Calculated properties

Within r2SCAN meta-GGA, ZrN (space group Fm-3m) (in uniaxial strain normal to (100), lateral lattice held) (remark: past the first instability in r2SCAN) is found to have a lowest phonon frequency (over a small supercell's wavevectors without the translations, negative if imaginary, at 12% tensile strain) of -2.67 THz.